DFT results

- CoPdBiAs (Pmm2): DFT (PBEsol) density of states within about 0.4 eV of the Fermi level 0.734 states/eV per atom
- Ta4CN2 (I-4m2): DFT (PBE) density of states within about 0.4 eV of the Fermi level 0.391 states/eV per atom
- Mg2CdAs2 (P-4m2): r²SCAN+D3(BJ) density of states within about 0.4 eV of the Fermi level 0.096 states/eV per atom
- LuSc (P-6m2): PBE+U density of states within about 0.4 eV of the Fermi level 1.658 states/eV per atom
- NiPd (P-6m2), SL with (m, n) = (1, 1): DFT (PBEsol) density of states within about 0.4 eV of the Fermi level 1.585 states/eV per atom, spin polarisation near the Fermi level -69.27 %, largest spin moment on one atom 0.868 μB
- InGaSbBi (R3m), 4 + 4 superlattice: PBE+D3 density of states within about 0.4 eV of the Fermi level 0.109 states/eV per atom
- HfTi (P-6m2), 1 + 1 superlattice: SCAN density of states within about 0.4 eV of the Fermi level 0.993 states/eV per atom
- Pb2FeSe2Te (P3m1): DFT (PBE) density of states within about 0.4 eV of the Fermi level 0.699 states/eV per atom, spin polarisation near the Fermi level -53.52 %, largest spin moment on one atom 3.035 μB
- Nb6IrAu (Pm-3), SL with (m, n) = (1, 1): DFT-LDA density of states within about 0.4 eV of the Fermi level 0.873 states/eV per atom
- MoTaSe2S2 (P3m1), 4 + 4 superlattice: r²SCAN+rVV10 (remark: doubtful) density of states within about 0.4 eV of the Fermi level 0.343 states/eV per atom
- Au3CuSn4 (P2/m): DFT (PBE) density of states within about 0.4 eV of the Fermi level 0.368 states/eV per atom
- InAlGaN2Sb (Cm), SL with (m, n) = (1, 1): PW91 density of states within about 0.4 eV of the Fermi level 0.183 states/eV per atom
- Zn2C2Co3Ni3 (R-3m), 2 + 2 superlattice: DFT (PBE) density of states within about 0.4 eV of the Fermi level 0.790 states/eV per atom, spin polarisation near the Fermi level -1.71 %, largest spin moment on one atom 0.099 μB
- Ti4CN3 (Cmmm): DFT (PBEsol) density of states within about 0.4 eV of the Fermi level 0.356 states/eV per atom
- La2MnCoSi2 (P-4m2): DFT (PBEsol) (remark: doubtful: the average over energy may be far from the value at the Fermi level itself, and can even change the other way) density of states within about 0.4 eV of the Fermi level 0.852 states/eV per atom
- BaNi2As2 (C2/m): revPBE density of states within about 0.4 eV of the Fermi level 0.689 states/eV per atom
- NbMoSSe3 (Pmm2): rVV10 density of states within about 0.4 eV of the Fermi level 0.478 states/eV per atom
- rock-salt AlAs: DFT (PBEsol) density of states within about 0.4 eV of the Fermi level 0.388 states/eV per atom
- NbGa3 (I4/mmm): DFT (PBE) density of states within about 0.4 eV of the Fermi level 0.212 states/eV per atom
- SrGaSi (Pmma), SL with (m, n) = (1, 1): DFT (PBE) density of states within about 0.4 eV of the Fermi level 0.441 states/eV per atom
- Hf4CN (I-4m2): DFT (PBE) density of states within about 0.4 eV of the Fermi level 0.440 states/eV per atom
- VCrMo2N4 (P-3m1), SL with (m, n) = (1, 1): DFT-LDA (remark: doubtful) density of states within about 0.4 eV of the Fermi level 0.583 states/eV per atom
- LiAg3 (I4/mmm): DFT (PBEsol) density of states within about 0.4 eV of the Fermi level 0.279 states/eV per atom
- ZrTaN2 (C2/m): AM05 density of states within about 0.4 eV of the Fermi level 0.325 states/eV per atom